Compound  Case  Theory  Remark  Result
aqueous-phase Zr–O bond scission via O-attack of NH₂OH on the ZrO₂ model cluster Zr(OH)₃-OZr(OH)₃  3 additional explicit water molecules, 1 M etchant, pathway in which the metal first binds the incoming group  ωB97M-V/C-PCM//B3LYP-D4  this method missed its lab check; the metal has fewer neighbors than in many solids, so may react far more easily than its film; the metal may hold too few waters; ωB97M-V's barriers on metals are below measured ones; forms with a further bridge, which can be much lower, were left out  Gibbs energy barrier at 25 °C (largest rise from the reactants or any minimum reached first) 65.1 kJ/mol; log10 of the Eyring rate per bond in s⁻¹ (25 °C, 1 mol/L of etchant) 1.4
aqueous H₂O₂ oxidation of Si(OH)₂F-CH₂SiH₃ at its Si-C bond (cluster model of SiC or SiCO)  3 extra explicit H2O, [etchant] = 1 M, multistep oxidation pathway  ωB97M-V/SMD//B3LYP-D4  this method missed its lab check; probably too high, as this functional overestimates saddles with a long O-O bond  Gibbs energy barrier at 25 °C (largest rise from the reactants or any minimum reached first) 143.9 kJ/mol; log10 of the Eyring rate per bond in s⁻¹ (25 °C, 1 mol/L of etchant) -12.4; log10 of the second-order Eyring rate constant per bond in L mol⁻¹ s⁻¹ (25 °C, dilute limit) -12.4
the aqueous cleavage of the Si-H bond of Si(SiH3)(OH)2-H (a cluster model of silicon) by water (helped by H3PO4)  3 further explicit waters, etchant at 1 mol/L, associative path  r²SCAN-D4/SMD//B3LYP-D4  this method missed its lab check  Gibbs energy barrier at 25 °C (largest rise from the reactants or any minimum reached first) 73.3 kJ/mol; log10 of the Eyring rate per bond in s⁻¹ (25 °C, 1 mol/L of etchant) 0.0
the aqueous cleavage of the Si-O bond of Si(OSiH3)(OH)2-OSiH3 (a cluster model of SiO2) by water  2 further explicit waters, in pure water, an alternative to the lowest path found, associative path  r²SCAN-D4/SMD//B3LYP-D4  this method missed its lab check  Gibbs energy barrier at 25 °C (largest rise from the reactants or any minimum reached first) 76.3 kJ/mol
the aqueous cleavage of the Ti-N bond of Ti(OH)3-NHTi(OH)3 (a cluster model of the oxidised surface of a nitride of Ti) by NH3  3 further explicit waters, etchant at 1 mol/L, a path on which the metal first binds the new group  PBE0-D3(BJ)/SMD//B3LYP-D4  this method missed its lab check; the metal has fewer neighbors than in many solids, so may react far more easily than its film; the metal may hold too few waters; ωB97M-V's barriers on metals are below measured ones; forms with a further bridge, which can be much lower, were left out  Gibbs energy barrier at 25 °C (largest rise from the reactants or any minimum reached first) 33.8 kJ/mol; log10 of the Eyring rate per bond in s⁻¹ (25 °C, 1 mol/L of etchant) 6.9
the aqueous cleavage of the Si-N bond of Si(NHSiH3)3-NH2 (a cluster model of silicon nitride) by HO2⁻ (keeping its O-O bond)  3 further explicit waters, etchant at 1 mol/L, associative path  r²SCAN-D4/SMD//B3LYP-D4  this method missed its lab check; ωB97M-V's Si-N barriers are far below those from measured etch rates  Gibbs energy barrier at 25 °C (largest rise from the reactants or any minimum reached first) 36.0 kJ/mol; log10 of the Eyring rate per bond in s⁻¹ (25 °C, 1 mol/L of etchant) 6.5
the aqueous cleavage of the Si-N bond of Si(NHSiH3)2(OH)-NHSiH3 (a cluster model of silicon nitride) by H3PO4 with H3O⁺  3 further explicit waters, etchant at 1 mol/L, its parts already together, associative path  ωB97M-V/C-PCM//B3LYP-D4  this method missed its lab check; ωB97M-V's Si-N barriers are far below those from measured etch rates  Gibbs energy barrier at 25 °C (largest rise from the reactants or any minimum reached first) 59.6 kJ/mol; log10 of the Eyring rate per bond in s⁻¹ (25 °C, 1 mol/L of preassociated etchant) 2.3
aqueous cleavage of the Ge-O bond of Ge(GeH3)3-OH (a cluster model of germanium) by HF2⁻  3 additional explicit H₂O, etchant at 1 mol L⁻¹, associative reaction path  ωB97M-V/C-PCM//B3LYP-D4  this method missed its lab check  Gibbs energy barrier at 25 °C (largest rise from the reactants or any minimum reached first) 45.6 kJ/mol; log10 of the Eyring rate per bond in s⁻¹ (25 °C, 1 mol/L of etchant) 4.8
reaction of Si(OH)₃-OH with H₃PO₄ in water that breaks the Si-O bond  +1 explicit H2O, [etchant] = 1 M, associative route  DLPNO-CCSD(T)/CBS//B3LYP-D4 plus ωB97M-V/SMD solvation  this method missed its lab check  Gibbs energy barrier at 25 °C (largest rise from the reactants or any minimum reached first) 61.5 kJ/mol; log10 of the Eyring rate per bond in s⁻¹ (25 °C, 1 mol/L of etchant) 2.0
the aqueous cleavage of the Si-N bond of Si(NH2)2F-NHSiH3 (a cluster model of silicon nitride) by water (helped by H3PO4)  3 further explicit waters, etchant at 1 mol/L, an alternative to the lowest path found, associative path  PBE0-D3(BJ)/SMD//B3LYP-D4  this method missed its lab check; ωB97M-V's Si-N barriers are far below those from measured etch rates  Gibbs energy barrier at 25 °C (largest rise from the reactants or any minimum reached first) 65.3 kJ/mol
oxidative attack of aqueous H₂O₂, accompanied by the H₃O⁺ ion, on the Ge–Si bond of the GeH₂(SiH₃)-SiH₃ cluster representing SiGe  one-step oxidation mechanism, with 3 additional explicit waters, etchant as a preformed complex at 1 M  r²SCAN-D4/SMD//B3LYP-D4  this method missed its lab check; another saddle is lower in this method; ωB97M-V's barriers for Ge and SiGe are far above those from measured etch rates  Gibbs energy barrier at 25 °C (largest rise from the reactants or any minimum reached first) 97.6 kJ/mol; log10 of the Eyring rate per bond in s⁻¹ (25 °C, 1 mol/L of preassociated etchant) -4.3
aqueous-phase Si–Br bond scission in SiH₃-Br by water (aided by HF)  3 additional explicit H₂O, etchant at 1 mol L⁻¹, associative reaction path  PBE0-D3(BJ)/SMD//B3LYP-D4  this method missed its lab check; another of the molecules may react from a side branch more easily; another path, with a much lower barrier, may be taken instead; rough, as its top isn't a saddle  Gibbs energy barrier at 25 °C (largest rise from the reactants or any minimum reached first) 29.5 kJ/mol; log10 of the Eyring rate per bond in s⁻¹ (25 °C, 1 mol/L of etchant) 7.6